* zinc-blende cadmium(II) telluride, Ru dopant on a Cd site, charge +2, atom: Te with 1 Ru at 2.55 Å and 3 Cd at 2.98 Å, 2.6 Å from the defect: PBEsol ΔSCF on r²SCAN geometries (remark: such values missed their lab check, which had only other elements; less sure, as charge may have moved towards the hole) Te 3d BE shift vs. pristine crystal 0.76 eV